crystal  symmetry  theory  bulk modulus [GPa]
GdAgTe2  P-421m  r2SCAN+rVV10  45
Ca3AgAl3Ge2  P-62m  DFT (r2SCAN)  64
ZrTaNbIr  F-43m  DFT (r2SCAN)  206
ScZrCoZn  P4mm  DFT (r2SCAN)  103
digallium pentatelluride  I4/m  r2SCAN+rVV10  24
C8H40N4O16P4  P21/c  r2SCAN+rVV10  22
AgC2N2H4S  P-1  r2SCAN+rVV10  24
Sr2LaPt  P4/nmm  DFT (r2SCAN)  25
Y4CS2  Cmmm  DFT (r2SCAN)  82
D022 niobium trialuminide  I4/mmm  DFT (r2SCAN)  136
RuPd4Al5  P4/mmm  DFT (r2SCAN)  180
Sc3AlSi2  Immm  DFT (r2SCAN)  97
Ba6Bi4O  P4/mnc  r2SCAN+rVV10  29
Au3InSn  Pmmn  DFT (r2SCAN)  86
Nb6BiSb  Pm-3  DFT (r2SCAN)  174
CoRu5Al6  Immm  DFT (r2SCAN)  203